Calculations on an ordered monolayer of the amine C18H39N (R-NH2 → RNH2*, R = octadecyl) on clean β-Ga2O3(010) (coverage 2.91 molecules nm⁻², 2 per surface cell) with rev-vdW-DF2 (remark: this kind of calculation missed its lab check; such tilts were far too large; includes a rearrangement of the surface) yield a mean tilt of the tails from the surface normal of 58.5 degrees.
Calculations on boron on the magnesium site in rock-salt MgO (spin state with total moment 0 μB for defect charge +1 and 1 μB for defect charge 0) with hybrid DFT (HSE06) (remark: such values missed their lab check) yield a relaxation energy (charge +1, from the geometry of charge 0) of 1.99 eV, a Huang Rhys factor (charge +1, from the geometry of charge 0) of 25, an effective phonon energy (charge +1, along the +1/0 configuration coordinate) of 79 meV, an effective phonon energy (charge 0, along the +1/0 configuration coordinate) of 77 meV and an emission width at 0 K (hole capture at charge 0) of 0.90 eV.
With optB86b-vdW on r2SCAN geometries, we obtain for hafnium on the aluminum site in tetragonal Ru2Al3 (I4/mmm) (most favorable crystallographically distinct site) (remark: not checked against measurements) a solution energy (against bulk Hf and bulk Al) of -0.38 eV.
Calculations on iridium on the silicon site in beta-Si3N4 (charge -1, spin 1, about Cs symmetry, nucleus: Si with 4 N at 1.66 to 1.75 Å, 3.06 Å from the atom with the most spin, mean of 2 alike) with DD-PBE0 on HSE06 geometries (remark: the ground state is unsure) yield a net spin on the atom (in its Voronoi cell) of 0.017 electrons.